[DFT-HSE06] SnIr2SrSb [P4/nmm, no. 129]: density of states N(E) averaged over approximately EF ± 0.4 eV = 0.433 states/eV per atom, Voigt–Reuss–Hill shear modulus = 41.90 GPa, polycrystalline Young's modulus (Hill) = 113.1 GPa, C11 = 154.7 GPa, C12 = 106.1 GPa, C13 = 104.1 GPa
[PET-OMat-S (machine-learned potential)] Ir4LaGe6 [I-42m, no. 121] (remark: without LO-TO splitting): maximum zone-center phonon frequency (no LO-TO splitting) = 279 cm⁻¹
[DFT-r2SCAN] CoZr3Hf3Sb2 [P-62m, no. 189], Sc on the Hf site, 11.1% Sc doping: density of states N(E) averaged over approximately EF ± 0.4 eV = 0.788 states/eV per atom
[DFT-HSE06] MgAgBi, (110) film, about 12 Å thick, with Au for the outermost Ag: density of states N(E) averaged over approximately EF ± 0.2 eV = 0.188 states/eV per atom